Calculated properties

reaction Ti(N(CH3)2)2CpN* → Ti(N(CH3)2)CpN* + N(CH3)2* on N/Ti-terminated TiN(100) | RPBE//rev-vdW-DF2 (remark: this method puts whole depositions too far uphill) | reaction energy (each species adsorbed separately) -1.00 eV
elementary step MoO(OH)I2* + * → MoO2I2* + H* on Mo(110) | optB88-vdW//rev-vdW-DF2 (remark: this method puts whole depositions too far uphill) | reaction energy (each species adsorbed separately) -1.03 eV